Simulation summary

## Sc₁₀Bi₃Sb₃ (space group No. 189)
r2SCAN results
volume: 23.6 Å3/atom

## Cu₄GaTe₅ (space group No. 160)
r2SCAN+rVV10 results
density of states at the Fermi level: 0.56 per eV per atom